r2SCAN run on amorphous InGaZnO4 of low density (5.24 g/cm³), O atom (bonded to 1 Ga and 3 Zn; to 1 Ga and 2 Zn without the defect; 2.58 Å from the defect) at an O vacancy holding two H (charge 0; as two H on metals; the missing O was bonded to 2 In and 2 Zn; nearest metals In at 1.9 Å, In at 2.2 Å, Zn at 2.3 Å, Zn at 2.3 Å and Ga at 3.4 Å) (remark: such values missed their lab check; a learned potential made the glass) finished: ¹⁷O quadrupolar coupling constant C_Q = 3.74 MHz, η (EFG) = 0.50